Calculated properties

Compound & Space group & Functional & Remark & ΔE$_{f}$ [eV atom⁻¹] \\
\hline
monoclinic Ga$_{3}$AlN$_{2}$As$_{2}$ & #8 & HSE06 & - & -0.24 \\
tetragonal LaMn$_{2}$Ga$_{2}$ & #139 & LDA & not the ground state & -0.10 \\
orthorhombic CaSe$_{3}$ & #63 & PET-OMat-S+D3(BJ) (machine-learned potential) & doubtful: it relaxed to a cell whose proportions differ from the given one's by over 8% & -0.85 \\
monoclinic BaSn$_{2}$O$_{3}$ & #15 & LDA & doubtful: it includes the strain energy of another functional's geometry & -2.05 \\
orthorhombic ordered Ta$_{0.5}$Nb$_{0.5}$F$_{4}$ & #65 & r²SCAN+D3(BJ) & - & -3.18 \\
Zn2GeSiBiSb3 & No. 1 & BEEF-vdW & - & 0.05 \\
cubic Sr$_{2}$Rh & #225 & MS2 & doubtful: it includes the strain energy of another functional's geometry & 0.04 \\
Ba2CuS3 & Immm & PBEsol & - & -1.50 \\